Within MACE-MPA-0 (machine-learned potential), Nb3V3Sn2 in R32, No. 155 (remark: without LO-TO splitting) is found to have a highest zone-center phonon of 203 cm-1.